{"compound": "monoclinic Ti2La2O7", "space_group": "C2/m, #12", "method": "r2SCAN+rVV10", "remark": "doubtful", "mean electron mass [electron masses]": 2.29}
{"compound": "triclinic In2SiS3", "space_group": "P-1, #2", "system": "two-dimensional (2D) nanosheet, 1 layer", "method": "HISS", "remark": "doubtful", "mean electron mass [electron masses]": 0.73}
{"compound": "Mg2Zn3Se5", "space_group": "I-4m2", "method": "r2SCAN+D3(BJ)-ATM", "mean electron mass [electron masses]": 0.16}
{"compound": "triclinic Al4Au3AgS2Te6", "space_group": "P1, #1", "method": "PBEsol", "mean electron mass [electron masses]": 0.30}
{"compound": "orthorhombic AgHS", "space_group": "Aem2, #39", "system": "two-dimensional (2D) nanosheet, 2 layers", "method": "HSE06+D3", "remark": "doubtful", "mean electron mass [electron masses]": 0.81}
{"compound": "triclinic Cu3Na3P2Se4S4", "space_group": "P1, #1", "method": "PBEsol", "mean electron mass [electron masses]": 0.25}
{"compound": "Ba2Sr2Bi2S", "space_group": "I4/mmm", "method": "SOGGA", "mean electron mass [electron masses]": 0.18}
{"compound": "AgZnInSe3", "space_group": "Cm", "method": "r2SCAN", "mean electron mass [electron masses]": 0.08}
{"compound": "monoclinic Al4In4Se7S", "space_group": "Pm, #6", "method": "r2SCAN+rVV10", "remark": "doubtful: the result may have an error that comes from the set-up or the analysis", "mean electron mass [electron masses]": 0.31}
{"compound": "monoclinic BaCs2I4", "space_group": "C2/m, #12", "method": "TASK", "mean electron mass [electron masses]": 0.74}
{"compound": "monoclinic SnHfS4", "space_group": "C2/c, #15", "method": "HLE17", "mean electron mass [electron masses]": 0.75}
{"compound": "monoclinic Al8GaScN10", "space_group": "C2/m, #12", "method": "r2SCAN+rVV10", "remark": "doubtful", "mean electron mass [electron masses]": 0.73}